YCoBN in P4/nmm by linear response in PBEsol → electron-phonon coupling λ 0.11
NbBe5 in P6/mmm by linear response in PBEsol → electron-phonon coupling λ 0.49
YRh6Si4 in P-6m2, No. 187 by linear response in PBEsol → electron-phonon coupling λ 0.24
Ti3Mo2In in P4/mmm, No. 123 by linear response in PBEsol → electron-phonon coupling λ 0.60